Compound  Symmetry  Case  experimental value  Functional  Result
scheelite strontium tungsten oxide  -  -  bulk modulus 64 GPa  r²SCAN  B_0 74 GPa
rhombohedral Pd3CuO6  R3  neutral hydrogen at an interstitial site, 40-atom supercell  -  HSE  average DOS within approximately ±0.4 eV of the Fermi level 0.333 states/eV per atom
tetragonal Zr3Pd2Al  P4/mmm  yttrium-for-zirconium substitution (next to 4 Al, 4 Pd and 4 Zr), site fraction 1/12  -  r²SCAN  unit cell dimension a 3.123 angstrom; c lattice constant 11.61 angstrom; average distance from the dopant site to its 12 nearest neighbors 3.066 angstrom; ΔV_atom/V_atom 1.748 %
trigonal Nb2WSe2Te4  P3m1  neutral niobium vacancy (site 1 of 2), 36-atom supercell  -  HSE  average DOS within approximately ±0.4 eV of the Fermi level 0.338 states/eV per atom